Calculated properties

[r²SCAN and HSE06] α-MnS (Fm3̄m): maximum polar-mode LO frequency ωLO = 318 cm⁻¹
[r²SCAN and HSE06] RuRhSr₂O₈ (P1): maximum polar-mode LO frequency ωLO = 819 cm⁻¹
[r²SCAN+U and HSE06] VRbOF₃ (Pbam): maximum polar-mode LO frequency ωLO = 1058 cm⁻¹
[r²SCAN+U and HSE06] NiZn₂SeO₆ (C2/c): maximum polar-mode LO frequency ωLO = 755 cm⁻¹
[r²SCAN+U and HSE06] MoSrF₆ (R3̄): maximum polar-mode LO frequency ωLO = 648 cm⁻¹
[DFT (r2SCAN)] GaInCaF₆ (P312): maximum polar-mode LO frequency ωLO = 513 cm⁻¹
[DFT (r2SCAN)] LaGa(PO4)2 (P-3): maximum polar-mode LO frequency ωLO = 1168 cm⁻¹
[r²SCAN and r²SCAN+rVV10] chalcopyrite SnMgSb₂: maximum polar-mode LO frequency ωLO = 266 cm⁻¹